DFT results

When the Be–H complex (Be(Ga)–H(i)) in zinc-blende GaAs is calculated with HSE06 hybrid DFT (remark: shallow levels aren't counted), the q (only stable state) is 0 e. When the C–In complex (C(Ge)–In(Ge)) in diamond-cubic Ge (#227) is calculated with HSE06 hybrid DFT (remark: shallow levels aren't counted), the q (only stable state) is -1 e. We ran HSE06 hybrid DFT on the Si–Si complex (Si(Ga)–Si(Ga)) in beta-Ga2O3 (remark: shallow levels aren't counted) and found that its q (only stable state) is 2 e. When the Be–Li complex (Be(Ga)–Li(i)) in wurtzite GaN is calculated with HSE06 hybrid DFT (remark: shallow levels aren't counted), the q (only stable state) is 0 e.